Calculations on Sb3Se4 in #166 with LDA (VWN) yield a density of states within about 0.2 eV of the Fermi energy of 0.422 states/eV per atom.
Calculations on CuReO4 in I41cd with r2SCAN+D3(BJ) yield a formation energy of -1.4 eV atom⁻¹.